Formula & Symmetry & System & Functional & Surface energy [J/m2] \\
\hline
(010)-oriented Ag2CdSiS3Te surface & Cm, no. 8 & 7.9-Å-thick slab & DFT (r2SCAN) & 0.35 \\